DFT results

Formula  Space group  System  lab value  Functional  Remark  Result
BAlAsBi  P3m1  on the lattice of BAlAsSb  -  r²SCAN  -  electronic density of states near the Fermi level (within about 0.2 eV) 0.337 states/eV per atom; mean carrier speed at the Fermi energy 5.477 10⁵ m/s
ZnSnO₂  P4mm  -  -  PBE+D3(BJ)  doubtful  hole conductivity effective mass (directional harmonic mean) 1.020 m0
BiSbS3  P3m1  -  -  GGA-PBE  doubtful: it includes the strain energy of another functional's geometry  enthalpy of formation -0.27 eV/atom
WMoS₄  P6̄m2  +2.4% uniaxial strain along [11-20], other dimensions held  -  PBE+D3(BJ)  -  E(ε) − E(0) 6.835 meV/atom; tension-positive uniaxial stress 5.303 GPa
BaSrHf₂O₆  P4/mmm  P4/mmm order with 67% unlike pairs  -  GGA-PBEsol  -  V/N 14.0 Å³/atom
ScGa₃O₆  R3  -  -  r²SCAN  -  calculated Eg 3.95 eV
K₂NaCl₃  P3̄m1  P-3m1 order with 33% unlike pairs  -  GGA-PBE  -  cell parameter a 4.335 Å; unit-cell edge length c 10.73 Å; density 1.974 g/cm^3; mean nearest-neighbour distance 3.044 Å
Al₂PSb  P4̄m2  -  -  LDA  -  enthalpy of formation -0.32 eV/atom
YNbO4  P21  -  YNbO4 (C2/c): band gap = 4.1 eV  rev-vdW-DF2  -  calculated Eg 2.68 eV
PdCrO₂  C2/m  +3% uniaxial strain along [010]  -  LDA  -  cell parameter a 4.694 Å; b-axis lattice constant 2.975 Å; unit-cell edge length c 6.181 Å; density 7.532 g/cm^3; mean nearest-neighbour distance 1.939 Å; smallest first-neighbour distance of chromium 1.926 Å
β-Ge3N4  P63/m  +3% uniaxial strain along [0001], other dimensions held  -  GGA-PBEsol  -  electron band mass 0.22 m0
Nb₃CN₂  P3̄m1  -  -  MACE-MPA-0 (machine-learned potential)  -  K0 321 GPa
MnFeSSe  -  sheet, +1.2% uniaxial strain in its plane, at right angles to a shortest lattice vector  -  GGA-PBEsol  doubtful  work function 4.52 eV
B₃AlAs₂Bi₂  Cm  -  -  PET-OMat-S (machine-learned potential)  -  enthalpy of formation 0.46 eV/atom
vacancy-ordered double perovskite rubidium hexachlorotellurate  Fm3̄m  -3.6% biaxial strain in the (001) plane, other dimensions held  -  GGA-PBE  -  mean nearest-neighbour distance 2.785 Å; smallest first-neighbour distance of tellurium 2.551 Å; maximum distance from Te to its first-shell neighbors 2.564 Å
Fe₂CoPd₂Ni  Amm2  +1.5% uniaxial strain along [010]  -  GGA-PBE  -  electronic density of states near the Fermi level (within about 0.2 eV) 0.819 states/eV per atom; electron spin polarization in an energy window around EF -66.60 %; maximum atom-resolved spin moment 2.961 Bohr magnetons; E(ε) − E(0) 1.071 meV/atom; tension-positive uniaxial stress 1.780 GPa
WTi₃O₈  C2/m  -  -  TPSS  -  electronic density of states near the Fermi level (within about 0.4 eV) 0.499 states/eV per atom
Cu₂GaN₂I  I4̄m2  -  -  GGA-PBEsol  -  enthalpy of formation 0.24 eV/atom
manganese phosphide (MnP)  Pnma  -  -  GGA-PBEsol  -  electronic density of states near the Fermi level (within about 0.2 eV) 1.053 states/eV per atom
Pt₃NiSi₄  Pm  -  -  LDA  -  electronic density of states near the Fermi level (within about 0.2 eV) 0.280 states/eV per atom
half-Heusler MnPdSb  F-43m  no spin  -  SCAN  doubtful  electronic density of states near the Fermi level (within about 0.4 eV) 1.959 states/eV per atom
gray antimony (Sb)  -  at 2 GPa  -  GGA-PBE  -  min. optical phonon freq. at Γ (imag. as negative) 92.91 cm-1
Mg₆SeTe₅  Cmmm  +1.6% biaxial strain in the (001) plane  -  r²SCAN  -  E(ε) − E(0) 3.929 meV/atom; average in-plane stress (σxx + σyy)/2 (tensile > 0) 1.488 GPa
Mo₂STe₃  P3m1  +2% biaxial strain in the (0001) plane, other dimensions held  -  rev-vdW-DF2  -  average in-plane stress (σxx + σyy)/2 (tensile > 0) 3.161 GPa